DFT results

Compound & Space group & System & Method & Result \\
\hline
rhombohedral Ag2PbSnCl6 & R3 & neutral V_Cl (site 1 of 2), supercell of 30 atoms & r2SCAN meta-GGA & mean radial shift ⟨Δr⟩ of the defect's first neighbours (negative if inward) -0.677 Å; maximum host-atom displacement 1.306 Å \\
alpha-NbO2 & - & neutral V_O (site 4 of 4), supercell of 48 atoms & r2SCAN meta-GGA & mean radial shift ⟨Δr⟩ of the defect's first neighbours (negative if inward) 0.038 Å; maximum host-atom displacement 0.201 Å \\
Zr2GaSb3 & P-4m2 & neutral Zr-on-Sb antisite (9-fold site), 24-atom cell & r2SCAN meta-GGA & mean radial shift ⟨Δr⟩ of the defect's first neighbours (negative if inward) 0.015 Å; maximum host-atom displacement 0.176 Å \\
trigonal Ca3Pd2Ga3Ge & P31m & neutral V_Ga, supercell of 27 atoms & r2SCAN meta-GGA & mean radial shift ⟨Δr⟩ of the defect's first neighbours (negative if inward) 0.029 Å; maximum host-atom displacement 0.389 Å \\
cubic V2Pd & Fd-3m & neutral v_V, supercell of 24 atoms & r2SCAN meta-GGA & mean radial shift ⟨Δr⟩ of the defect's first neighbours (negative if inward) -0.185 Å; maximum host-atom displacement 0.208 Å \\
monoclinic Ga7AlAs2Sb6 & Pm & neutral V_Sb (site 2 of 6), supercell of 32 atoms & r2SCAN meta-GGA & mean radial shift ⟨Δr⟩ of the defect's first neighbours (negative if inward) -0.312 Å; maximum host-atom displacement 0.990 Å \\
MgSc2Zn & P4/mmm & neutral Mg vacancy, 32-atom cell & r2SCAN meta-GGA & mean radial shift ⟨Δr⟩ of the defect's first neighbours (negative if inward) -0.005 Å; maximum host-atom displacement 0.118 Å \\
monoclinic Cd4Se3Te & Pm & neutral V_Cd (site 2 of 4), supercell of 32 atoms & r2SCAN meta-GGA & mean radial shift ⟨Δr⟩ of the defect's first neighbours (negative if inward) -0.129 Å; maximum host-atom displacement 0.147 Å \\
monoclinic Mg2V2O7 & C2/c & neutral v_V, supercell of 44 atoms & r2SCAN meta-GGA & mean radial shift ⟨Δr⟩ of the defect's first neighbours (negative if inward) -0.491 Å; maximum host-atom displacement 1.846 Å \\
trigonal Zn3In2Se6 & P3m1 & neutral V_Se (next to 3 In and 1 Zn), supercell of 33 atoms & r2SCAN+D3(BJ) & mean radial shift ⟨Δr⟩ of the defect's first neighbours (negative if inward) 0.124 Å; maximum host-atom displacement 1.647 Å \\
tetragonal NiCu4 & I4/mmm & neutral Cu_Ni, supercell of 25 atoms & r2SCAN meta-GGA & mean radial shift ⟨Δr⟩ of the defect's first neighbours (negative if inward) 0.010 Å; maximum host-atom displacement 0.015 Å \\
trigonal Y6RuGa2 & P31m & neutral V_Y (12-fold site), supercell of 27 atoms & r2SCAN meta-GGA & mean radial shift ⟨Δr⟩ of the defect's first neighbours (negative if inward) -0.051 Å; maximum host-atom displacement 0.749 Å \\
monoclinic K2ScSbTe4 & P2/m & neutral Sc_Sb, supercell of 32 atoms & r2SCAN meta-GGA & mean radial shift ⟨Δr⟩ of the defect's first neighbours (negative if inward) -0.090 Å; maximum host-atom displacement 0.104 Å \\
cubic LiTl2FeF6 & Fm-3m & neutral V_Tl, supercell of 40 atoms & r2SCAN meta-GGA & mean radial shift ⟨Δr⟩ of the defect's first neighbours (negative if inward) 0.008 Å; maximum host-atom displacement 0.315 Å \\
monoclinic MgZn3Sn2O8 & C2/m & neutral V_Zn (6-fold site), supercell of 28 atoms & r2SCAN meta-GGA & mean radial shift ⟨Δr⟩ of the defect's first neighbours (negative if inward) 0.142 Å; maximum host-atom displacement 0.182 Å \\
In3Ga3AlAs7 & P1 & neutral As-on-Ga antisite (site 2 of 3), 28-atom cell & r2SCAN meta-GGA & mean radial shift ⟨Δr⟩ of the defect's first neighbours (negative if inward) 0.127 Å; maximum host-atom displacement 0.176 Å \\
hexagonal SrAl2P2 & P63/mmc & neutral Al_P, supercell of 40 atoms & r2SCAN meta-GGA & mean radial shift ⟨Δr⟩ of the defect's first neighbours (negative if inward) 0.191 Å; maximum host-atom displacement 0.203 Å \\
tetragonal Ca2Ag3Ga4Al & P-4m2 & neutral V_Ag (5-fold site), supercell of 30 atoms & r2SCAN meta-GGA & mean radial shift ⟨Δr⟩ of the defect's first neighbours (negative if inward) -0.181 Å; maximum host-atom displacement 0.214 Å \\
orthorhombic RhCo6Ni2Al3 & Fmmm & neutral V_Al (next to 8 Co, 3 Ni and 1 Rh), supercell of 36 atoms & r2SCAN meta-GGA & mean radial shift ⟨Δr⟩ of the defect's first neighbours (negative if inward) -0.062 Å \\
orthorhombic MnGa6 & Cmcm & neutral V_Mn, supercell of 28 atoms & DFT (PBEsol) & mean radial shift ⟨Δr⟩ of the defect's first neighbours (negative if inward) -0.048 Å; maximum host-atom displacement 0.424 Å \\
Ba5BiAs2 & I4/mcm & neutral Ba vacancy (4-fold site), 32-atom cell & r2SCAN meta-GGA & mean radial shift ⟨Δr⟩ of the defect's first neighbours (negative if inward) 0.154 Å; maximum host-atom displacement 0.267 Å \\
cubic ZrRuCoGa & F-43m & neutral V_Ga, supercell of 32 atoms & r2SCAN meta-GGA & mean radial shift ⟨Δr⟩ of the defect's first neighbours (negative if inward) 0.042 Å; maximum host-atom displacement 0.056 Å \\
La5As4Bi & I4/mmm & neutral La vacancy (next to 5 As and 1 Bi), 30-atom cell & r2SCAN meta-GGA & mean radial shift ⟨Δr⟩ of the defect's first neighbours (negative if inward) -0.433 Å; maximum host-atom displacement 2.647 Å \\
trigonal Eu3Cu2Zn2P4 & P-3m1 & neutral V_Eu (next to 3 Cu, 6 P and 3 Zn), supercell of 33 atoms & DFT (PBEsol) & mean radial shift ⟨Δr⟩ of the defect's first neighbours (negative if inward) -0.023 Å; maximum host-atom displacement 0.096 Å \\